formula	symmetry	system	theory	remark	result
AgCoF₄ (silver cobalt fluoride)	No. 65	(010) face, film thickness 7.2 Å	PBEsol+U	not the ground state	electron affinity 6.41 eV
Zr-Ni-Cu-Al compound ZrNiCuAl	No. 164	Vac(Ni)×, 32-atom simulation cell, with respect to the elemental phases	DFT (r2SCAN)	-	defect formation energy 1.90 eV
HfCo6Ge4Si2	P312	Pb substituting for Ge (site 1 of 3), 1 in 12	r2SCAN+rVV10	-	substitution energy 2.94 eV
InGaSe₂ (indium gallium selenide)	No. 25	2D slab, layer count 1	HSE06+D3	-	ionization potential 6.30 eV
Pd-Ni compound PdNi₃	No. 166	(101̄0) face, film thickness 4.4 Å	SOGGA	-	density of states within about 0.2 eV of the Fermi level 1.854 states/eV per atom; spin polarisation near the Fermi level -79.28 %; largest spin moment on one atom 0.846 μB
MgCu2-type ScNi₂	-	Hf(Sc), site fraction 1/8	DFT (r2SCAN)	doubtful: the average over energy may be far from the value at the Fermi level itself, and can even change the other way	density of states within about 0.4 eV of the Fermi level 0.741 states/eV per atom
CaH₂O₂-II	-	Vac(H)× (site 2 of 2), 40-atom host supercell	Hartree-Fock	-	net spin moment of the cell 1 μB; largest spin moment on one atom 0.851 μB
Sr2Zn6Ga3	P-62m	-	DFT (PBEsol)	-	bulk modulus 56 GPa
MgPd₇As₂Te₂	No. 139	Ge(As), site fraction 1/4	DFT (PBEsol)	-	substitution energy 0.24 eV
Ge₃Si₅C₆	No. 8	Vac(Ge)× (next to 3 C), 42-atom simulation cell, with respect to the elemental phases	PET-MAD-S 1.6 (machine-learned potential)	-	defect formation energy 2.22 eV
Nb₄InB₂P(112̄0)	No. 187	film thickness 6.5 Å	SG4	doubtful: it includes the strain energy of another functional's geometry	surface energy 2.96 J/m²
Ta₄N₅ (tantalum nitride)	No. 87	As(N) (4-fold site), site fraction 1/20	DFT (r2SCAN)	-	density of states within about 0.4 eV of the Fermi level 0.257 states/eV per atom